Computed values

compound & space group & system & method & result \\
\hline
ordered AgAlSTe$_{0.5}$Se$_{0.5}$ & P1, #1 & - & PBEsol & wavenumber of the lowest-lying optical phonon at the Brillouin zone centre (negative if imaginary) 29.76 cm-1 \\
BeCdSn$_2$SbAs$_3$ & Cm, #8 & - & SevenNet-0 (machine-learned potential) & wavenumber of the lowest-lying optical phonon at the Brillouin zone centre (negative if imaginary) 45.32 cm-1 \\
Sc2AgGa3 & Pmm2 & at 16 GPa & PET-OMat-S (machine-learned potential) & wavenumber of the lowest-lying optical phonon at the Brillouin zone centre (negative if imaginary) 75.70 cm-1 \\
Hf6N2O & P-31m & at 7.5 GPa & MACE-MPA-0 (machine-learned potential) & wavenumber of the lowest-lying optical phonon at the Brillouin zone centre (negative if imaginary) 92.08 cm-1 \\
Mg2Hf2Zr & I4/mmm & - & r²SCAN & wavenumber of the lowest-lying optical phonon at the Brillouin zone centre (negative if imaginary) 74.79 cm-1 \\
SnHg$_3$S$_4$ & P$\bar{4}$3m, #215 & - & LDA & wavenumber of the lowest-lying optical phonon at the Brillouin zone centre (negative if imaginary) 21.80 cm-1 \\
Sc$_4$S & R$\bar{3}$m, #166 & - & MACE-MPA-0 (machine-learned potential) & wavenumber of the lowest-lying optical phonon at the Brillouin zone centre (negative if imaginary) 72.86 cm-1 \\
MoHf2C3 & P3m1 & - & PBEsol & wavenumber of the lowest-lying optical phonon at the Brillouin zone centre (negative if imaginary) 55.29 cm-1 \\
CuVN$_2$ & R$\bar{3}$m, #166 & - & PET-OMAD-S (machine-learned potential) & wavenumber of the lowest-lying optical phonon at the Brillouin zone centre (negative if imaginary) -317.9 cm-1 \\
Sn$_2$PbSiO$_8$ & Cmm2, #35 & - & PBEsol & wavenumber of the lowest-lying optical phonon at the Brillouin zone centre (negative if imaginary) 82.47 cm-1; average lattice thermal conductivity at 300 K 13.09 W/m-K; direction-averaged lattice contribution to the thermal conductivity at 300 K with every element isotopically pure 13.27 W/m-K \\
yttrium indate (YInO$_3$) & Pnma, #62 & at 1.5 GPa & r²SCAN & wavenumber of the lowest-lying optical phonon at the Brillouin zone centre (negative if imaginary) 40.89 cm-1; average ε$_∞$ 4.214; n$_{avg}$ (long-wavelength limit, mean over directions) 2.053 \\
Ba$_3$Mn$_2$S$_6$ & I4/mmm, #139 & - & PET-OMat-S (machine-learned potential) & wavenumber of the lowest-lying optical phonon at the Brillouin zone centre (negative if imaginary) 42.79 cm-1 \\